We ran HSE on BeHgS2 in Cm and found that its volume per atom is 19.2 A^3/atom.
We ran GGA-PBEsol on Sc2LaAl9 in R-3m and found that its electronic density of states near the Fermi level (within about 0.4 eV) is 0.527 states/eV per atom, its modulus of rigidity (Hill average) is 47.82 GPa, its modulus of elasticity (Hill average) is 120.5 GPa, its elastic stiffness constant C11 is 147.4 GPa, its elastic stiffness constant C12 is 50.60 GPa and its elastic stiffness constant C13 is 48.93 GPa.
We ran PET-OMat-S (machine-learned potential) on Mg5Ni in P4/mmm and found that its frequency of the lowest Γ-point optical mode (negative values denote imaginary frequencies) is 94.87 cm^-1.
We ran LDA on Ag3Pt5 in Amm2 (remark: doubtful) and found that its electronic density of states near the Fermi level (within about 0.2 eV) is 0.803 states/eV per atom.